DFT results

HfVZn2 (Pmn21) by r²SCAN -> magnetic moment 0.0 μ_B/atom
MnOs2O6 (Pbcn) by r²SCAN+U -> magnetic moment 0.0 μ_B/atom
VPtSi (Pnma) by LDA -> magnetic moment 0.0 μ_B/atom
MgCuZn3 (R3m) by r²SCAN -> magnetic moment 0.0 μ_B/atom
Ba2Y2S5 (P2/m) by r²SCAN -> magnetic moment 0.0 μ_B/atom
Mg8VO9 (P-31m) by r²SCAN -> magnetic moment 0.0 μ_B/atom
Fe3IrPd2 (P4/mmm) by r²SCAN -> magnetic moment 0.0 μ_B/atom
SiTe4 (P-4) by r²SCAN -> magnetic moment 0.0 μ_B/atom
Mo2S5 (C2/m) by r²SCAN+rVV10 -> magnetic moment 0.0 μ_B/atom
Sc6Ir2B (P4/mmm) by r²SCAN -> magnetic moment 0.0 μ_B/atom
CuCdSi3As5 (P21) by r²SCAN+rVV10 -> magnetic moment 0.0 μ_B/atom
Co5Pd3 (Pmmm) by r²SCAN (remark: the magnetic order is undecided) -> magnetic moment 1.3 μ_B/atom
Ni3Ge2 (R-3m) by r²SCAN -> magnetic moment 0.0 μ_B/atom
V2P3 (Cmcm) by r²SCAN+rVV10 -> magnetic moment 0.0 μ_B/atom
V5Rh3 (P-4m2) by r²SCAN -> magnetic moment 0.1 μ_B/atom
strontium scandate (Cmcm) by r²SCAN -> magnetic moment 0.0 μ_B/atom